Simulation summary

Calculations on one H2 molecule in glassy HfAl2O5 (at one cell's bottleneck, in a ring of 4 Al, 2 Hf and 6 O atoms, centred 1.5 Å from the nearest atom of the undisturbed glass, closest contact H to O 2.08 Å, at the transition state) with r2SCAN+rVV10 (remark: a learned potential made the glass; for the intact gas, which may also react with the glass) yield a net charge of the molecule from Bader analysis of -0.03 e, a guest molecule bond length of 0.739 Å, a largest atomic displacement u_max (glass atoms only) of 0.65 Å and a strain energy stored in the glass of 0.65 eV.

With r2SCAN+rVV10, we obtain for one N2 molecule in glassy Al3O3N (at rest in the deepest energy well of a single cell, centered 2.11 Å from the closest atom of the undisturbed matrix, with a closest contact of 2.33 Å between N and Al) (remark: a learned potential made the glass; for the intact gas, which may also react with the glass) a net charge of the molecule from Bader analysis of -0.24 e, a guest molecule bond length of 1.119 Å, a largest atomic displacement u_max (glass atoms only) of 0.40 Å and a strain energy stored in the glass of 0.68 eV.

With r2SCAN+rVV10, we obtain for one H2 molecule in glassy ZrSiO4 (at one cell's bottleneck, in a ring of 3 Zr, 3 Si and 6 O atoms, centred 1.27 Å from the nearest atom of the undisturbed glass, closest contact H to O 1.94 Å, at the transition state) (remark: a learned potential made the glass; bonds of the glass change) a net charge of the molecule from Bader analysis of -0.03 e, a guest molecule bond length of 0.746 Å, a largest atomic displacement u_max (glass atoms only) of 1.32 Å, a strain energy stored in the glass of 1.00 eV and a residual strain energy after gas removal of 0.43 eV.